First-principles data

SbSe3 [P4/mmm, tetragonal], +5.4% shear strain between [001] and [100]; PET-OMat-S (machine-learned potential) (remark: without LO-TO splitting); top optical phonon: 110 cm⁻¹